DFT results

Calculations on BaSn2O3 in C2/c, no. 15 with HISS yield a theoretical HISS band gap of 1.89 eV and a theoretical HISS minimum direct gap minus fundamental gap of 0.51 eV.
Calculations on ZnGa4As4S in R3m, no. 160 with HISS yield a theoretical HISS band gap of 1.87 eV and a theoretical HISS minimum direct gap minus fundamental gap of 0.00 eV.
With HISS, we obtain for MgCd2Se3 in Imm2, no. 44 a theoretical HISS band gap of 2.56 eV and a theoretical HISS minimum direct gap minus fundamental gap of 0.00 eV.
With HISS, we obtain for zinc silicate phase III a theoretical HISS band gap of 5.71 eV and a theoretical HISS minimum direct gap minus fundamental gap of 0.00 eV. As measured, Zn2SiO4 (willemite, R-3) has a band gap of 5.4 eV.
With HISS, we obtain for In2CS in I-42d, no. 122 a theoretical HISS band gap of 1.92 eV and a theoretical HISS minimum direct gap minus fundamental gap of 0.00 eV.
With HISS, we obtain for ZnBeSe2 in I-42d, no. 122 a theoretical HISS band gap of 3.94 eV and a theoretical HISS minimum direct gap minus fundamental gap of 0.00 eV.
Calculations on Cd4Te3S in R3m with HISS yield a theoretical HISS band gap of 1.37 eV and a theoretical HISS minimum direct gap minus fundamental gap of 0.00 eV.
With HISS, we obtain for MgGa2Te2S2 in P-3m1 a theoretical HISS band gap of 2.49 eV and a theoretical HISS minimum direct gap minus fundamental gap of 0.61 eV.